DFT results

DFT (r2SCAN) predicts that Si2GeO6 (C2, no. 5) has an incompressibility of 42 GPa.

DFT (LDA) predicts that a nanosheet of copper trifluoride (CuF3) (C2/m, no. 12) (1 monolayer) has a maximum site-projected spin moment of 0.000 μB.

HSE12 gives a (10-10)-oriented Nb2RuCo3 surface (P6_3/mmc, no. 194) (film thickness 12.4 Å) a calculated bandgap of 0.00 eV.

hybrid DFT (HSE06) gives InGa3P4 (Amm2, no. 38) a calculated largest Eg near the Fermi energy of 1.929 eV and a calculated E_gap (HOMO-LUMO) of 1.929 eV.

hybrid DFT (HSE06) gives a (110)-oriented Ag9Cu surface (P4/m, no. 83) (film thickness 9.0 Å) (remark: doubtful: it includes the strain energy of another functional's geometry) a surface energy per unit area of 0.97 J/m².

PET-OMat-S (machine-learned potential) gives Ca3NiIn3Ge2 (P-62m) a C44 of 42.86 GPa, a Voigt-Reuss-Hill Poisson ratio ν_VRH of 0.245, a longitudinal wave speed cL in a polycrystal of 4.130 km s⁻¹, an aggregate shear-wave velocity VS of 2.401 km s⁻¹ and a Debye temperature derived from elastic moduli of 278.7 K.

rev-vdW-DF2 gives a nanosheet of niobium(IV) telluride (NbTe2) (P6_3/mmc, no. 194) (1 monolayer) (remark: doubtful: it includes the strain energy of another functional's geometry) a formation enthalpy of -0.32 eV/atom.

SG4 gives a (100)-oriented LaRhPF surface (P4/nmm, no. 129) (film thickness 9.7 Å) a work function Φ of 3.59 eV.

vdW-DF2 gives Si substituting for Zn (6-fold site) in Zn2TiO4 (P4322) (1 in 8) (remark: doubtful: it includes the strain energy of another functional's geometry) a ΔE_sub of 0.19 eV.

hybrid DFT (HSE06) predicts that Mg2PtPd3 (Cmmm) (remark: doubtful: it includes the strain energy of another functional's geometry) has a formation enthalpy of -0.72 eV/atom.

DFT (r2SCAN) gives the (110) surface of VRu3Si2 (P4/mmm) (6.2 Å film) a magnetization M of 0.00 μ_B/atom.

DFT-PBEsol predicts that Sn2SSe2Te (Imm2, no. 44) has a volume of 27.0 Å³ per atom.